Formula & Symmetry & System & Method & Remark & Result \\
\hline
the gas-phase protolysis Pt(MeCp)(CH3)3 + (CH3)3CNH2 → Pt((CH3)3CNH)(MeCp)(CH3)2 + CH4 & - & - & r2SCAN-D4//ωB97X-D3(BJ) & the same calculation in ωB97M-V missed its lab check on transition metals' reaction enthalpies & reaction enthalpy at 298 K 20.6 kJ/mol \\
the reaction Si2Cl6* → SiCl2SiCl3* + Cl* on Si-terminated PtSi(011) (axes b < a < c) precovered with 3.8 CH3 per nm² & - & 1.58 nm² cell & harmonic transition-state theory on RPBE//rev-vdW-DF2 & DFT didn't follow the whole path; may be too fast, as any rise to the separated fragments isn't counted; the reactant is unbound in this method, so this means little & log10 of the forward rate constant in s⁻¹ (200 °C) 1.6; log10 of the forward rate constant in s⁻¹ (300 °C) 3.4; log10 of the forward rate constant in s⁻¹ (400 °C) 4.7 \\
monoclinic ZrO2 & P21/c & F on O's site next to Y on Zr's site, charge +1, spin 1/2, on the O site with 3 Zr at a mean 2.09 Å, about C1 symmetry, nucleus: O with 3 Zr at 2.07 to 2.18 Å, 2.59 Å from the atom with the most spin & r2SCAN on HSE06 geometries & - & quadrupole coupling eQVzz/h of ¹⁷O -2.46 MHz; net spin on the atom (in its Voronoi cell) 0.150 electrons \\
4H-SiC & - & aluminum–aluminum complex (Al_Si–Al_Si), 4H polytype, charge 0, spin 1, on the quasi-cubic site of Si and the quasi-cubic site of Si, about Cs symmetry, nucleus: Al with 4 C at 1.96 to 2.00 Å, part of the defect, 1.99 Å from the atom with the most spin, mean of 2 alike & DFT-HSE06 & the ground state is unsure; probably depends on the cell's size & quadrupole coupling eQVzz/h of ²⁷Al 5.25 MHz; field-gradient asymmetry η 0.43; net spin on the atom (in its Voronoi cell) 0.031 electrons; net s spin on the atom (in its PAW sphere) -0.004 electrons; net p spin on the atom (in its PAW sphere) 0.020 electrons; net d spin on the atom (in its PAW sphere) 0.014 electrons \\
cubic CaF2 & - & native fluorine interstitial, net spin 1 μB at charge 0 and 0 μB at charge -1 & DFT-r2SCAN & from an extrapolated curve; such barriers missed their lab check, and real ones can be far lower & classical capture barrier from the configuration-coordinate curves (hole capture at charge -1) 0.06 eV; Marcus capture barrier (hole capture at charge -1) 0.11 eV \\
the fourth transition state in the aqueous cleavage of the Zr-O bond of Zr(OH)F2-OZr(OH)3 (a cluster model of ZrO2) by H2O2 (keeping its O-O bond) & - & 3 further explicit waters, etchant at 1 mol/L, a path on which the metal first binds the new group; at this point: Zr-O breaks & ωB97M-V/SMD//B3LYP-D4 & - & Zr-O Wiberg bond order (bond to the leaving group) 0.09; intrinsic atomic orbital charge on the central Zr 1.79 e; intrinsic atomic orbital charge on the leaving O -0.84 e \\
beta-Ga2O3 & C2/m & Be on Ga's site next to Sn on Ga's site, charge 0, on the Ga site with 4 O at 1.84 to 1.87 Å and the Ga site with 6 O at 1.94 to 2.08 Å, atom: O with 1 Be at 1.91 Å, 1 Sn at 2.04 Å and 2 Ga at 2.09 to 2.10 Å, 1.9 Å from the defect & PBEsol ΔSCF on r2SCAN geometries & such values missed their lab check & core-level O 1s binding-energy shift (relative to the same site in the perfect crystal) -0.38 eV; core-level O 1s binding-energy shift (relative to the mean over O's sites in the perfect crystal) -0.27 eV \\
amorphous In-Ga-Zn oxide (In:Ga:Zn = 1:1:4) & - & O atom (bonded to 1 In, 1 Ga and 2 Zn; 3.54 Å from the defect) at an O vacancy holding two H (charge +2; as one H on metal and a hydroxyl; the missing O was bonded to 2 In and 2 Zn; nearest metals In at 1.9 Å, Zn at 2.1 Å, Zn at 2.2 Å, Ga at 3.1 Å and In at 3.2 Å) & DFT-r2SCAN & such values missed their lab check; a learned potential made the glass & quadrupole coupling C_Q of ¹⁷O 1.94 MHz; field-gradient asymmetry η 0.77 \\
clean (111) surface of platinum & - & surface Pt atom (bonded to 9 Pt, and to Cl of the adsorbate; level with the adsorbate-free surface's top heavy atom; one of 6 alike) beside reacted Cl2 (split into 2 × Cl (on Pt)), coverage 0.94 per nm² & r2SCAN on r2SCAN+rVV10 geometries & other products may be lower & Bader charge of Pt (ground state) 0.06 e; Bader charge of Pt (with the core hole, counting its charge) 0.10 e \\
V_O near the interface of an amorphous Al2O3 layer on bixbyite In2O3(001) & - & 3.1 Å into the amorphous Al2O3 from interface 2, at a site bonded to 3 Al & DFT-HSE06 & one site in one model; shallow levels aren't counted; a lower structure may be missing & stable charge across the gap of bixbyite In2O3 2 e \\
Ga dangling bond back-bonded to three N atoms near the interface of SiO2 on the polar faces of GaN & - & 0.7 Å into the GaN from interface 1, the Ga face, (0001), of GaN against SiO2, total charge 0, reaction: among the atoms of Ga-Cl + H2O, a step that breaks Ga-O, Ga-O and Ga-Cl and forms Ga-Cl, Ga-O and Ga-O & RPBE & one path at one site in one model; a more direct path may be much lower; not checked against measurements & forward barrier 1.24 eV; reverse barrier 1.52 eV \\
gas-phase abstraction MoH2(EtCp)2 + CH3 → MoH(EtCp)2 + CH4 & - & - & PW6B95-D3(BJ)//ωB97X-D3(BJ) & the same calculation in ωB97M-V missed its lab check on transition metals' reaction enthalpies & reaction enthalpy at 298 K -161.3 kJ/mol \\
zinc-blende GaAs & F-43m, #216 & hydrogen–arsenic complex (H_i–As_Ga), charge 0, spin 1/2, about C3v symmetry, nucleus: Ga with 4 As at 2.44 to 2.45 Å, 2.45 Å from the atom with the most spin, mean of 6 alike & DFT-HSE06 & this charge is never the stable one; rough, as it's sensitive to the k-mesh; the isotropic part lacks core polarization & isotropic ⁶⁹Ga hyperfine coupling a -13.6 MHz; axial ⁶⁹Ga hyperfine coupling b (A∥ = a + 2b) 0.59 MHz \\
elementary step SiH3Cl* → SiH3* + Cl* on the Co/Si-terminated CoSi(100) surface precovered by 2.6 acac nm⁻² & - & 1.56 nm² cell, acac: acetylacetonate & r2SCAN+rVV10//rev-vdW-DF2 & the same calculation in rev-vdW-DF2 missed its lab check on clean surfaces' barriers; the barrier may be too high, as the path starts above the reactants' lowest state; the slab's lower magnetic state isn't used; the clean surface's cell may differ in width & energy of the transition state less that on the clean surface, both relative to the gas 1.33 eV \\
pristine NiSi(010) in the Pnma setting with b as the smallest lattice parameter & - & surface Si atom (bonded to 4 Ni and Si, and to C of the adsorbate; level with the adsorbate-free surface's top heavy atom; one of 2 alike) beside intact adsorbed pyrrole, coverage 0.89 per nm² & r2SCAN+rVV10 & the thin slab distorts; the surface is metastable, as it has a lower form & shortest bond length Si-Ni 2.26 Å; longest bond length Si-Ni 2.40 Å; bond length Si-Si 2.48 Å; bond length Si-C (to the adsorbate) 1.93 Å \\
step HCOOH* → HCO* + OH* on the (111) surface of rhodium precovered with 1.9 (Cp) per nm² & - & 1.57 nm² cell & r2SCAN+rVV10//rev-vdW-DF2 & the same calculation in rev-vdW-DF2 missed its lab check on clean surfaces' barriers; any barrier to entering the layer is left out; the slab's lower magnetic state isn't used & energy of the transition state relative to the gas-phase reactant -0.63 eV \\